When ZnSrAsF (P4/nmm) is calculated with r²SCAN, the electric field gradient Vzz at Sr is 1.92 ×10²¹ V/m², the electric field gradient asymmetry η at the strontium nucleus is 0.00, the absolute value of the nuclear quadrupole coupling constant of strontium is 14.2 MHz, the highest Sr NQR frequency is 2.37 MHz, the electric field gradient Vzz at Zn is -0.85 ×10²¹ V/m² and the electric field gradient asymmetry η at the zinc nucleus is 0.00.

When Ag3Au4Al2 (C2/m) is calculated with r²SCAN, the electric field gradient Vzz at Al is 2.04 ×10²¹ V/m², the electric field gradient asymmetry η at the aluminum nucleus is 0.12, the absolute value of the nuclear quadrupole coupling constant of aluminum is 7.23 MHz and the highest Al NQR frequency is 2.16 MHz.

When BaYAuSe3 (Cmcm) is calculated with r2SCAN+rVV10, the electric field gradient Vzz at Ba is 1.13 ×10²¹ V/m², the electric field gradient asymmetry η at the barium nucleus is 0.85, the absolute value of the nuclear quadrupole coupling constant of barium is 6.45 MHz, the highest Ba NQR frequency is 3.60 MHz, the electric field gradient Vzz at Y is 2.65 ×10²¹ V/m² and the electric field gradient asymmetry η at the yttrium nucleus is 0.47.

We ran r2SCAN+rVV10 on C₁₉H₁₅BrO₃ (P1̄) and found that its electric field gradient Vzz at Br is 75.0 ×10²¹ V/m², its electric field gradient asymmetry η at the bromine nucleus is 0.10, its absolute value of the nuclear quadrupole coupling constant of bromine is 560 MHz and its highest Br NQR frequency is 280 MHz.

When NiMgNaAtO₆ (P312) is calculated with r2SCAN+U, the electric field gradient Vzz at Na is -0.079 ×10²¹ V/m², the electric field gradient asymmetry η at the sodium nucleus is 0.01, the absolute value of the nuclear quadrupole coupling constant of sodium is 0.200 MHz, the highest Na NQR frequency is 0.100 MHz, the electric field gradient Vzz at Mg is 1.12 ×10²¹ V/m² and the electric field gradient asymmetry η at the magnesium nucleus is 0.00.

We ran r²SCAN on HfTiO4 (I-4m2) and found that its electric field gradient Vzz at Hf is 11.4 ×10²¹ V/m², its electric field gradient asymmetry η at the hafnium nucleus is 0.00, its absolute value of the nuclear quadrupole coupling constant of hafnium is 925 MHz, its highest Hf NQR frequency is 198 MHz, its electric field gradient Vzz at Ti is -0.75 ×10²¹ V/m² and its electric field gradient asymmetry η at the titanium nucleus is 0.00.

We ran r²SCAN on BaHfP₂O₈ (P3̄) and found that its electric field gradient Vzz at Ba is 3.60 ×10²¹ V/m², its electric field gradient asymmetry η at the barium nucleus is 0.00, its absolute value of the nuclear quadrupole coupling constant of barium is 20.6 MHz, its highest Ba NQR frequency is 10.3 MHz, its electric field gradient Vzz at Hf is -11.5 ×10²¹ V/m² and its electric field gradient asymmetry η at the hafnium nucleus is 0.00.

When MnNa₂F₄ (Pbam) is calculated with r2SCAN+U, the electric field gradient Vzz at Na is 0.60 ×10²¹ V/m², the electric field gradient asymmetry η at the sodium nucleus is 0.90, the absolute value of the nuclear quadrupole coupling constant of sodium is 1.51 MHz, the highest Na NQR frequency is 0.853 MHz, the electric field gradient Vzz at Mn is 3.17 ×10²¹ V/m² and the electric field gradient asymmetry η at the manganese nucleus is 0.84.

When Fr₆H₅I (C2/m) is calculated with r2SCAN+rVV10, the electric field gradient Vzz at I is -0.91 ×10²¹ V/m², the electric field gradient asymmetry η at the iodine nucleus is 0.90, the absolute value of the nuclear quadrupole coupling constant of iodine is 15.1 MHz and the highest I NQR frequency is 4.05 MHz.

We ran r²SCAN on AuAg₂Sc (I4̄m2) and found that its electric field gradient Vzz at Sc is 0.94 ×10²¹ V/m², its electric field gradient asymmetry η at the scandium nucleus is 0.00, its absolute value of the nuclear quadrupole coupling constant of scandium is 4.98 MHz and its highest Sc NQR frequency is 1.07 MHz.

When RbSrBiBr6 (P-31c) is calculated with r2SCAN+rVV10, the electric field gradient Vzz at Rb is 0.50 ×10²¹ V/m², the electric field gradient asymmetry η at the rubidium nucleus is 0.00, the absolute value of the nuclear quadrupole coupling constant of rubidium is 1.63 MHz, the highest Rb NQR frequency is 0.813 MHz, the electric field gradient Vzz at Sr is 1.29 ×10²¹ V/m² and the electric field gradient asymmetry η at the strontium nucleus is 0.00.

When ScMnLa₂S₆ (P2₁/c) is calculated with r²SCAN, the electric field gradient Vzz at La is -6.47 ×10²¹ V/m², the electric field gradient asymmetry η at the lanthanum nucleus is 0.45, the absolute value of the nuclear quadrupole coupling constant of lanthanum is 32.2 MHz, the highest La NQR frequency is 6.76 MHz, the electric field gradient Vzz at Mn is -2.03 ×10²¹ V/m² and the electric field gradient asymmetry η at the manganese nucleus is 0.90.

We ran r2SCAN+rVV10 on ThMnRa₃S₆ (R3̄c) and found that its electric field gradient Vzz at Ra is 13.6 ×10²¹ V/m², its electric field gradient asymmetry η at the radium nucleus is 0.14, its electric field gradient Vzz at Mn is -0.71 ×10²¹ V/m², its electric field gradient asymmetry η at the manganese nucleus is 0.00, its absolute value of the nuclear quadrupole coupling constant of manganese is 5.69 MHz and its highest Mn NQR frequency is 1.71 MHz.

When Co3Ru (I4/mmm) is calculated with r²SCAN, the electric field gradient Vzz at Ru is -0.85 ×10²¹ V/m², the electric field gradient asymmetry η at the ruthenium nucleus is 0.00, the absolute value of the nuclear quadrupole coupling constant of ruthenium is 9.42 MHz and the highest Ru NQR frequency is 2.83 MHz.

We ran r²SCAN on Pb₃TeO₄I₂ (Amm2) and found that its electric field gradient Vzz at Te is -40.8 ×10²¹ V/m², its electric field gradient asymmetry η at the tellurium nucleus is 0.01, its electric field gradient Vzz at O is 8.65 ×10²¹ V/m², its electric field gradient asymmetry η at the oxygen nucleus is 0.17, its absolute value of the nuclear quadrupole coupling constant of oxygen is 5.36 MHz and its highest O NQR frequency is 1.60 MHz.

When LiFrS (P4/nmm) is calculated with r2SCAN+rVV10, the electric field gradient Vzz at S is 0.66 ×10²¹ V/m², the electric field gradient asymmetry η at the sulfur nucleus is 0.00, the absolute value of the nuclear quadrupole coupling constant of sulfur is 1.10 MHz and the highest S NQR frequency is 0.552 MHz.